* SrNi4P2 (Cmmm), (100) surface, 9.7 Å film: DFT-HSE06 computed bandgap energy 0.00 eV
* IrCo (P-6m2), (11-20) surface, 4.0 Å film: DFT-HSE06 computed bandgap energy 0.00 eV